DFT results

Formula & Symmetry & Functional & Remark & Result \\
\hline
Ca2WAl & P2/m & r²SCAN & - & largest atomic moment 0.08 μB; magnetisation 0.00 T; size of the spin polarisation at Fermi level 3 %; lead of parallel spins over the best other order 37 meV per magnetic atom \\
rhombohedral PdSnF6 & No. 148 & r²SCAN & the magnetic order is undecided & largest atomic moment 1.47 μB; magnetisation 0.21 T; lead of parallel spins over the best other order -3 meV per magnetic atom \\
trigonal Cr2WSe5 & No. 149 & r2SCAN+rVV10 & the magnetic order is undecided & largest atomic moment 3.10 μB; magnetisation 0.41 T; size of the spin polarisation at Fermi level 77 %; lead of parallel spins over the best other order 0.0 meV per magnetic atom \\
cubic LiMn2O4 & No. 212 & r2SCAN+U & - & largest atomic moment 4.16 μB; magnetisation 0.33 T; lead of parallel spins over the best other order -25 meV per magnetic atom \\
monoclinic SrPrTc2O5N & No. 5 & r²SCAN & 4f moments left out & largest atomic moment 1.14 μB; magnetisation 0.00 T; lead of parallel spins over the best other order -178.3 meV per magnetic atom \\
orthorhombic LiCu3Mn5O12 & No. 24 & HSE06 & the magnetic order is undecided & largest atomic moment 2.86 μB; magnetisation 0.84 T; lead of parallel spins over the best other order 10 meV per magnetic atom \\
Ti2O3 & Fddd & r2SCAN+U & - & largest atomic moment 0.69 μB; magnetisation 0.00 T; lead of parallel spins over the best other order -47 meV per magnetic atom \\
tetragonal LaCrCo8Si4 & No. 140 & r²SCAN & the magnetic order is undecided & largest atomic moment 1.42 μB; magnetisation 0.60 T; size of the spin polarisation at Fermi level 43 %; lead of parallel spins over the best other order 2 meV per magnetic atom \\
monoclinic Rb3Cr2Se4 & No. 15 & r2SCAN+rVV10 & the magnetic order is undecided & largest atomic moment 3.20 μB; magnetisation 0.29 T; lead of parallel spins over the best other order 2 meV per magnetic atom \\
La3Si3Sb & C2/m & r²SCAN & the magnetic order is undecided & largest atomic moment 0.06 μB; magnetisation 0.02 T; size of the spin polarisation at Fermi level 4 % \\
Zn3CoTe5 & P21 & r2SCAN+rVV10 & - & largest atomic moment 2.27 μB; magnetisation 0.01 T; size of the spin polarisation at Fermi level 92 %; lead of parallel spins over the best other order -62 meV per magnetic atom \\
monoclinic Ba3Mo2As4 & No. 15 & r²SCAN & - & largest atomic moment 1.09 μB; magnetisation 0.00 T; lead of parallel spins over the best other order -59 meV per magnetic atom \\